{"formula": "La2Pd4BiSb3", "sg": "P-4m2", "case": "neutral Sb interstitial, 30-atom cell, from the pure elements", "xc": "DFT-PBEsol", "formation enthalpy [eV]": 1.9}
{"formula": "Ba5Sr5Mg2", "sg": "C2/m, monoclinic", "case": "neutral vacancy on the Ba sublattice (VBa) (next to 4 Ba and 8 Sr), 36-atom cell, from the pure elements", "xc": "hybrid DFT (HSE06)", "remark": "doubtful: it includes the strain energy of another functional's geometry", "formation enthalpy [eV]": 1.0}
{"formula": "ScAgZn2", "sg": "Fm-3m, cubic", "case": "neutral vacancy on the Ag sublattice (VAg), 32-atom cell, from the pure elements", "xc": "DFT (LDA)", "remark": "doubtful: it includes the strain energy of another functional's geometry", "formation enthalpy [eV]": 2.2}
{"formula": "Ta2Nb9", "sg": "C2/m, monoclinic", "case": "neutral vacancy on the Nb sublattice (VNb) (site 4 of 5), 33-atom cell, Nb-rich", "xc": "hybrid DFT (HSE06)", "remark": "doubtful: it includes the strain energy of another functional's geometry", "formation enthalpy [eV]": 3.1}
{"formula": "InGa4P4As", "sg": "R3m, rhombohedral", "case": "neutral As-on-Ga antisite defect (AsGa) (site 4 of 4), 30-atom cell, from the pure elements", "xc": "AM05", "remark": "doubtful: it includes the strain energy of another functional's geometry", "formation enthalpy [eV]": 2.2}
{"formula": "InAl5As5Sb", "sg": "Cm, monoclinic", "case": "neutral vacancy on the Al sublattice (VAl) (site 4 of 5), 36-atom cell, from the pure elements", "xc": "DFT-PBEsol", "remark": "doubtful", "formation enthalpy [eV]": 2.9}
{"formula": "SnGe5C2", "sg": "P1, triclinic", "case": "neutral vacancy on the Sn sublattice (VSn), 32-atom cell, from the pure elements", "xc": "DFT-PBEsol", "formation enthalpy [eV]": 2.6}
{"formula": "Cd4HgZnTe6", "sg": "R3, rhombohedral", "case": "neutral Te-on-Cd antisite defect (TeCd) (site 1 of 2), 24-atom cell, from the pure elements", "xc": "DFT-PBEsol", "formation enthalpy [eV]": 2.1}
{"formula": "CrFe2Ni9", "sg": "P4/mmm, tetragonal", "case": "neutral vacancy on the Ni sublattice (VNi) (site 3 of 4), 48-atom cell, from the pure elements", "xc": "PET-OMat-S (machine-learned potential)", "formation enthalpy [eV]": 1.7}
{"formula": "Hg3Zn2S5", "sg": "Cm", "case": "neutral S vacancy (site 4 of 5), 30-atom cell, from the pure elements", "xc": "DFT-PBEsol", "formation enthalpy [eV]": 1.2}
{"formula": "Pt3In", "sg": "C2/m", "case": "neutral N interstitial, 32-atom cell, Pt-rich", "xc": "DFT (r2SCAN)", "formation enthalpy [eV]": 2.9}
{"formula": "Cu2ZnGeS2Se2", "sg": "Fmm2", "case": "neutral Ar interstitial, 40-atom cell, from the pure elements", "xc": "DFT (r2SCAN)", "formation enthalpy [eV]": 3.8}
{"formula": "RbMgBO3", "sg": "P2_13, cubic", "case": "neutral Li interstitial defect (Li(i)), 24-atom cell, from the pure elements", "xc": "DFT-PBEsol", "formation enthalpy [eV]": 1.6}
{"formula": "Pt3Cu2Al10", "sg": "C2/m, monoclinic", "case": "neutral Al interstitial (Al(i)), 45-atom cell, from the pure elements", "xc": "PET-OMAD-S (machine-learned potential)", "formation enthalpy [eV]": 0.0}
{"formula": "Hf6Zr2C3N5", "sg": "Cm, monoclinic", "case": "neutral Zr-on-Hf antisite defect (ZrHf) (site 1 of 6), 48-atom cell, from the pure elements", "xc": "DFT-PBEsol", "formation enthalpy [eV]": -0.1}
{"formula": "RbMgCl3", "sg": "P63/mmc", "case": "neutral Rb vacancy (site 2 of 2), 40-atom cell, from the pure elements", "xc": "r2SCAN+D3(BJ)-ATM", "remark": "doubtful: it includes the strain energy of another functional's geometry", "formation enthalpy [eV]": 6.2}